DFT results

compound & space group & theory & E$_{vac}$ − E$_F$ [eV] \\
\hline
(0001)-oriented Zr$_5$Tl$_6$C$_4$ surface & P$\bar{3}$m1, #164 & r2SCAN & 3.09 \\